First-principles data

## O_3≡Si• defect near the SiO2/Si(111) interface (model 2), 1.2 Å into the amorphous SiO2 from interface 1, total charge 0, reaction: Si• + H2 → Si-H + H
HSE results
remark: one path at one site in one model; this method missed its lab check
energy of the initial state with respect to the neutral dangling bond plus free H2: 0.05 eV
TS energy referenced to the separated reactants, neutral dangling bond and gas-phase H2: 0.49 eV
energy of the final state with respect to the neutral dangling bond plus free H2: 0.34 eV
energy of the separated products relative to the separated reactants: 0.31 eV

## Si dangling-bond site (neighbours: two C, one O) near the SiO2-on-3C-SiC(001) interface, 0.7 Å into the 3C-SiC from interface 1, total charge 0, reaction: Si• + H2 → Si-H + H
r²SCAN+rVV10 results
remark: one path at one site in one model; the same calculation in HSE06 missed its lab check
energy of the initial state with respect to the neutral dangling bond plus free H2: 0.14 eV
TS energy referenced to the separated reactants, neutral dangling bond and gas-phase H2: 0.83 eV
energy of the separated products relative to the separated reactants: 0.86 eV

## three-coordinated Si defect (2 × Si, 1 × O neighbors) near the interface of Si(001) with a SiO2/Al2O3 stack, SiO2 next to the Si, 0.5 Å into the Si from interface 1, the upper (001) face of Si against SiO2, total charge 0, reaction: Si• + H2 → Si-H + H
LC-ωPBE results
remark: one path at one site in one model; the released atom ends up bonded, not free; the same calculation in HSE06 missed its lab check
energy of the initial state with respect to the neutral dangling bond plus free H2: 0.24 eV
TS energy referenced to the separated reactants, neutral dangling bond and gas-phase H2: 1.08 eV
energy of the final state with respect to the neutral dangling bond plus free H2: 0.40 eV